Calculations on ZrPd5 (Cmmm) with AM05 (remark: doubtful: it includes the strain energy of another functional's geometry) yield a heat of formation of -0.60 eV atom⁻¹.

With HSE, we obtain for rhombohedral ordered MoS0.5Se0.5Te (R3m) (+1.2% biaxial strain in the (0001) plane) a calculated Eg (direct) of 1.184 eV.